First-principles data

formula & system & theory & remark & result \\
\hline
heavily doped GaAs (F-43m) with 3.12% substitution of As by C ([C] = 6.9×10²⁰ cm⁻³) & periodically repeated neutral dopants, lattice constants fixed at the undoped r2SCAN values, no SOC & HSE06 on r2SCAN geometries & not checked against measurements & v$_{doped}$/v$_{undoped}$ (band velocity at the Fermi surface, supercell folding corrected) 0.98; spectral weight of the unfolded band at the Fermi surface 96 %; C contribution to the band at the Fermi level 1.3 %; projected weight of the undoped band on the atom to be replaced, at the Fermi surface 2.3 % \\
amorphous indium-zinc oxide (1:3 In:Zn) & 12 non-hydroxyl O atoms (those within 4 Å of the defect) at interstitial H (charge +1; as a hydroxyl; nearest metals Zn at 2.5 Å, In at 2.6 Å, Zn at 2.6 Å, Zn at 2.6 Å and Zn at 2.6 Å) & r2SCAN meta-GGA & not checked against measurements; a learned potential made the glass; without the cell's charged background, about 0.2 eV higher per unit of positive charge & mean initial-state ΔE$_B$(O 1s) relative to the same atoms with no defect 0.08 eV \\
unsupported (011) nanosheet comprising 4 cationic layers of orthorhombic Pca21-Hf$_{0.5}$Zr$_{0.5}$O$_2$ & polar axis along c, alternating Hf and Zr planes, 3 H$_2$O adsorbed on each surface and 1 H⁺ transferred from the positive to the negative surface per 37 Å² cell & PBEsol on r2SCAN+rVV10 geometries & not checked against measurements & surface energy γ (mean of both faces, relative to the crystal and free H2O at 0 K) -0.2 J/m2; energy with respect to the bulk monoclinic (P21/c) phase and isolated H$_2$O at 0 K -73.5 meV per cation; bulk energy difference ΔE, parent phase minus monoclinic (P21/c) phase 55.2 meV per cation; reaction energy per cell of the bare film taking up H$_2$O (negative when exothermic) -8.842 eV \\
two-atom system of uncharged Br and In in free space & lowest state identified, negative values mean the indium end is negative & scalar-relativistic r2SCAN & - & dipole moment at R = 0.7 Å -3.74 D; dipole moment at R = 0.8 Å -2.48 D; dipole moment at R = 0.9 Å -1.89 D; dipole moment at R = 1 Å -1.83 D; dipole moment at R = 1.1 Å -1.94 D; dipole moment at R = 1.2 Å -2.09 D \\
amorphous mixed oxide of indium, gallium and zinc in the atomic proportions 3:1:1 & O atom (neighbours Zn at 2.08 Å (which has 4 O), In at 2.12 Å (5 O), In at 2.16 Å (4 O), In at 2.19 Å (6 O); 2.91 Å from the defect) at an O vacancy (charge +1; the missing O was bonded to 3 In and 1 Ga; nearest metals Ga at 1.7 Å, In at 2.2 Å, In at 2.5 Å, In at 2.9 Å and In at 3.4 Å) & r2SCAN meta-GGA & a learned potential made the glass; this form is never the stable one in HSE06 & atomic s spin population ρ$_s$ in the PAW sphere 0.005 electrons; spin-up minus spin-down p occupancy of the atom's PAW sphere 0.055 electrons \\
bare Cu(111) surface & reaction 2 CH3SO3* → C2H6SO3* + SO3* at a full inhibitor layer of methanesulfonic acid (bound by MeSO3H → CH3SO3* + ½ H2; 5.4 per nm²), in-plane cell area 1.48 nm² & RPBE//r2SCAN+rVV10 & r2SCAN+rVV10 missed its lab check on layers' densities and losses & energy barrier to reaction 2.01 eV \\
Hf in place of one Ir atom 3.8 Å below the Ir(100) surface & - & rev-vdW-DF2 & the real surface reconstructs, unlike this one & Hf z-coordinate relative to the top atoms of the clean slab (positive towards vacuum) -3.76 angstrom; distance of Hf from the ideal lattice position 0.01 angstrom; d$_{min}$(Hf–Ir) 2.74 angstrom; Bader charge on Hf 1.62 e; maximum displacement of the host atoms 0.08 angstrom \\
NH$_3$_ads + Cl_ads → NH$_2$_ads + HCl_ads over IrSi(011) with Si termination (cell axes b < a < c) & - & rev-vdW-DF2 & this method missed its lab check & activation energy relative to the separately adsorbed reactants 1.42 eV \\